Computed values

crystal  case  method  remark  core-level Hf 4f7/2 binding-energy shift (relative to the substrate's own line) [eV]
F-terminated monoclinic HfO₂(001) (7.6 bridging F/nm²)  surface Hf atom (bonded to 4 O and 2 F, and to O of the adsorbate; 1.1 Å below the adsorbate-free surface's top heavy atom; one of 2 alike) beside intact adsorbed Mo(CO)6, surface concentration Γ = 0.95 nm⁻²  HSE06 ΔSCF on r2SCAN+rVV10 geometries  its lab check passed, but had no case like this; one of several forms of this termination; the surface is metastable, as it has a lower form; less sure for a transition metal in a compound  0.17